Computed values

Within DFT-PBEsol, WMoSi2 (P-6m2) is found to have an orientationally averaged ρλ figure of merit of 16.86 10⁻¹⁶ Ω m², a ρλ figure of merit for basal-plane transport of 18.28 10⁻¹⁶ Ω m², a ρλ product along [001] of 14.59 10⁻¹⁶ Ω m², a Hill-averaged Poisson ratio of 0.284, a polycrystalline longitudinal elastic wave velocity vl of 6.240 km s⁻¹ and a shear sound speed (polycrystalline) of 3.427 km s⁻¹.

Within SOGGA11, InPtPd2 (P4/mmm) is found to have an orientationally averaged ρλ figure of merit of 10.26 10⁻¹⁶ Ω m², a ρλ figure of merit for basal-plane transport of 11.31 10⁻¹⁶ Ω m², a ρλ product along [001] of 8.652 10⁻¹⁶ Ω m², a Hill-averaged Poisson ratio of 0.359, a polycrystalline longitudinal elastic wave velocity vl of 4.173 km s⁻¹ and a shear sound speed (polycrystalline) of 1.959 km s⁻¹.

Within SG4, NiRu2 (P-3m1) is found to have an orientationally averaged ρλ figure of merit of 4.370 10⁻¹⁶ Ω m², a ρλ figure of merit for basal-plane transport of 3.869 10⁻¹⁶ Ω m², a ρλ product along [001] of 5.902 10⁻¹⁶ Ω m², a Hill-averaged Poisson ratio of 0.285, a polycrystalline longitudinal elastic wave velocity vl of 6.493 km s⁻¹ and a shear sound speed (polycrystalline) of 3.562 km s⁻¹.

Within DFT-PBEsol, YNiCuZn (R3m) is found to have an orientationally averaged ρλ figure of merit of 10.03 10⁻¹⁶ Ω m², a ρλ figure of merit for basal-plane transport of 8.215 10⁻¹⁶ Ω m², a ρλ product along [001] of 17.99 10⁻¹⁶ Ω m², a Hill-averaged Poisson ratio of 0.315, a polycrystalline longitudinal elastic wave velocity vl of 4.575 km s⁻¹ and a shear sound speed (polycrystalline) of 2.377 km s⁻¹.

Within DFT-PBEsol, PdNiCuAl (I-4m2) is found to have an orientationally averaged ρλ figure of merit of 10.11 10⁻¹⁶ Ω m², a ρλ figure of merit for basal-plane transport of 14.28 10⁻¹⁶ Ω m², a ρλ product along [001] of 6.384 10⁻¹⁶ Ω m², a Hill-averaged Poisson ratio of 0.332, a polycrystalline longitudinal elastic wave velocity vl of 5.676 km s⁻¹ and a shear sound speed (polycrystalline) of 2.845 km s⁻¹.

Within DFT-PBEsol, TiVW (P3m1) is found to have an orientationally averaged ρλ figure of merit of 7.288 10⁻¹⁶ Ω m², a ρλ figure of merit for basal-plane transport of 7.932 10⁻¹⁶ Ω m², a ρλ product along [001] of 6.271 10⁻¹⁶ Ω m², a Hill-averaged Poisson ratio of 0.354, a polycrystalline longitudinal elastic wave velocity vl of 5.235 km s⁻¹ and a shear sound speed (polycrystalline) of 2.487 km s⁻¹.

Within DFT-PBEsol, Zr2Mo3Al (R-3m) (remark: doubtful) is found to have an orientationally averaged ρλ figure of merit of 9.653 10⁻¹⁶ Ω m².

Within DFT-PBEsol, NiAuAl2 (P3m1) is found to have an orientationally averaged ρλ figure of merit of 9.666 10⁻¹⁶ Ω m², a ρλ figure of merit for basal-plane transport of 9.927 10⁻¹⁶ Ω m², a ρλ product along [001] of 9.183 10⁻¹⁶ Ω m², a Hill-averaged Poisson ratio of 0.374, a polycrystalline longitudinal elastic wave velocity vl of 4.466 km s⁻¹ and a shear sound speed (polycrystalline) of 2.003 km s⁻¹.